First-principles data

crystal, system, theory, remark, lower bound of log10 of the oxidized-Cu-to-SiO2 uptake-rate ratio at 150 °C, log10(rox-Cu/r_SiO2) upper bound (150 °C)
Cu2O(100) representing native copper oxide (bridging OH density 5.6 nm⁻²) versus a-SiO2 (OH density 4.1 nm⁻²), "initial uptake of bis(acetylacetonato)dicarbonylruthenium with no inhibitor, 10 Pa precursor partial pressure", transition-state theory on rev-vdW-DF2//r2SCAN+rVV10 (no better than guessing on published processes), "this method missed its lab check on sticking probabilities; first steps on ideal surfaces, not a film's selectivity; one patch of a glass that a learned potential made; the limits are for a further step that takes 1 s or no time; the slab has a lower form; this approach missed its lab check on selectivity; uptake on SiO2 is rough; uptake on oxidised Cu is rough", -6.3, -0.3